{"compound": "AlSrSiN3", "space_group": "P21", "method": "vdW-DF2", "E_f [eV/atom]": -1.53}